ordered Mg0.25Cd0.25Hg0.5S (I-42m) / TASK / effective mass of electrons 0.21 m_0
FeCu2Al2In2 (F222) / r²SCAN / computed energy gap 0.00 eV
Co2SiTi, (110) slab, approx. thickness 8 Å, Fe instead of the outermost Co / HSEsol (remark: doubtful) / density of states within about 0.2 eV of the Fermi energy 0.477 states/eV per atom
PtSTe (Cm) / rVV10 / bulk modulus B0 44 GPa
Ag2SSnTe2 (Cm), substitutional bismuth impurity at the tellurium site, 1 out of 12 / HSE (remark: doubtful: it includes the strain energy of another functional's geometry) / substitution energy E_sub 1.59 eV
ordered In0.8Al0.2P0.4As0.6 (Imm2), substitutional silicon impurity at the phosphorus site (next to 4 In), 1 out of 6 / r²SCAN / a 4.175 Å / b 4.202 Å / lattice constant c 29.98 Å / average of the 4 shortest interatomic distances from the doping site 2.564 Å / volume change per atom 0.529 %
In4Ga2N5As (P1), Si substituting for Ga (4-fold site), 1 in 4 / GGA-PBEsol / density of states within about 0.4 eV of the Fermi energy 0.155 states/eV per atom
Se6Sn2Ti (C2/m), two-dimensional structure, 1-layer / r²SCAN+D3(BJ) / ionization energy 6.00 eV
F6PdSr (R-3), neutral interstitial palladium, 32-atom host supercell / r²SCAN / net μ_spin per cell 2 μB / highest spin magnetic moment among all atomic sites 0.668 μB
Al4CuNi2 (R3m) / HSE / density of states within about 0.2 eV of the Fermi energy 0.302 states/eV per atom
MnNa2O6Te (R3), substitutional selenium impurity at the oxygen site (3-fold site), 1 out of 24 / PBEsol+DMFT / largest lasting magnetic moment of any d shell in the paramagnetic regime 3.032 μB / largest instantaneous d-shell magnetic moment 3.244 μB
ScVF6 (Fm-3m), neutral V vacancy, 32-atom cell / HSE / net μ_spin per cell 3 μB / highest spin magnetic moment among all atomic sites 0.963 μB